DFT results

compound, space group, system, functional, E_surf [J/m2]
cubic ZrAuIn intermetallic, F4̄3m, (210) face, r²SCAN, 1.76